| formula | symmetry | case | theory | remark | result |
|---|---|---|---|---|---|
| Ru3IrNi2Al6 | P4mm | neutral v_Al center (next to 6 Al, 2 Ir, 2 Ni and 4 Ru), supercell of 24 atoms | PBEsol | - | density of states N(E) averaged over approximately EF ± 0.4 eV 0.523 states/eV per atom |
| In3Ga3P2As4 | Pm | Si_P center (next to 1 Ga and 3 In), substitution level 1/4 | SevenNet-0 (machine-learned potential) | - | substitution energy E_sub 1.11 eV |
| VPtSi | F-43m | neutral Va_V center, 24 atoms per supercell, pure elements as reference | r2SCAN+rVV10 | doubtful: it includes the strain energy of another functional's geometry | ΔEf 0.91 eV |
| rucklidgeite (PbBi2Te4) | R-3m | two-dimensional crystal, 2L | optB88-vdW | - | CBM depth below vacuum 4.66 eV |
| Sn2Ge2Se3Te | Pm | two-dimensional crystal, 1L nanosheet | optB88-vdW | doubtful | VBM depth below vacuum 4.31 eV |
| Cd3S2Se | P3m1 | As_Se center (site 2 of 2), substitution level 1/6 | PBEsol | - | a-axis lattice constant 4.170 Å; lattice parameter c 20.62 Å; mean dopant–neighbour distance over the 4 closest atoms 2.578 Å; volume change per atom -0.140 % |
| SnGeO4 | Cmmm | Al_Ge center, substitution level 1/4 | PBE | doubtful: it includes the strain energy of another functional's geometry | substitution energy E_sub -2.31 eV |
| LaYGeI2 | P2/m | - | r2SCAN+rVV10 | - | incompressibility 26 GPa |
| TaVN2 (11-20) surface | P-6m2 | 8.6-Å-thick slab | PBEsol | - | work function 3.99 eV |
| Sn3H | - | sheet, with F for the outermost H | PBEsol | - | work function 6.98 eV |
| SnGeSi2O8 | Immm | - | PBEsol | - | CBM effective mass 0.30 mₑ |
| NaGe3P3 | Pmc21 | Si substituting for P (site 1 of 3), 1 in 12 | PBE | - | a-axis lattice constant 3.699 Å; b-axis length 8.092 Å; lattice parameter c 10.91 Å; mean dopant–neighbour distance over the 3 closest atoms 2.436 Å; volume change per atom -1.194 % |